Within HSE06, Ge3Si4C7 (R3m) is found to have an enthalpy of formation of -0.01 eV/atom. Within HSE06, tetragonal Mg2Sc2Pd intermetallic (I4/mmm) is found to have a theoretical bandgap of 0.00 eV. α-Sn (Fd-3m) (ε_biax = +1% in the (111) plane) was studied in PET-MAD-S 1.6 (machine-learned potential), where its strain energy per atom equals 1.848 meV atom⁻¹ and its average in-plane stress (σ_xx + σ_yy)/2 (tensile > 0) equals 0.814 GPa. Within OFR2, trigonal PtAl intermetallic (P3m1) is found to have a density of states within about 0.2 eV of the Fermi energy of 0.373 states/eV per atom. MgZrRuAu (P4mm) was studied in PET-OMat-S (machine-learned potential), where its B_0 equals 114 GPa. Within PBEsol, tetragonal MgZn2S3 (magnesium zinc sulfide) (I-4m2) is found to have a min. optical phonon freq. at Γ (imag. as negative) of 84.65 cm⁻¹, an average lattice thermal conductivity at 300 K of 15.87 W/m-K, a κ_L (⊥ c, 300 K) of 17.64 W/m-K and a directionally averaged lattice thermal conductivity at 300 K without isotope scattering of 16.48 W/m-K. Within evGW0@PBEsol, HfS2 (R-3m) (+0.5% uniaxial strain along [0001]) is found to have a theoretical lowest direct band-gap energy E_dir of 3.296 eV. monoclinic Ba2La2O2S3 (C2/m) was studied in PBEsol (remark: doubtful: it relaxed to a cell whose proportions differ from the given one's by over 8%), where its electron effective mass m* equals 0.75 mₑ. Within MACE-MPA-0 (machine-learned potential), hexagonal TaAl intermetallic (P-6m2) is found to have an enthalpy of formation of -0.16 eV/atom. When TaAl (phase not stated) is measured, the formation enthalpy is -19.2 kcal/mol (298 K). Within r2SCAN, monoclinic AuAlSe2 (gold aluminum selenide) (P2/c) is found to have a hole effective mass m_h* harmonically averaged over directions of 0.434 mₑ and a frequency of the highest optical mode at Γ in the computed cell of 375.0 cm⁻¹. Hf2CO (P4/nmm) was studied in HSE06, where its cell volume per atom equals 12.1 Å³ per atom. Within r2SCAN, Ca2AgPtIn4 (Amm2) is found to have a theoretical bandgap of 0.00 eV.